Simulation summary

Sc2HfAlN (space group No. 123) by r2SCAN meta-GGA → reflectance at a wavelength of 450 nm 56 %, reflectance at a wavelength of 550 nm 56 %, reflectance at a wavelength of 633 nm 50 %, reflectance at a wavelength of 650 nm 49 %
Sm2RuGe2 (space group No. 12) by HSE06 hybrid DFT (remark: 4f levels left out) → theoretical bandgap 0.0 eV
Sb3TeCl7 (space group No. 8) by r2SCAN+rVV10 → normalized first moment of the occupied Te 5p projected density of states about the VBM -1.65 eV, Cl 3p orbital occupancy per atom 5.4, normalized first moment of the occupied Cl 3p projected density of states about the VBM -2.76 eV
La2NiGaO6 (space group No. 14) by r2SCAN+U → magnetic moment per atom 0.1 μB per atom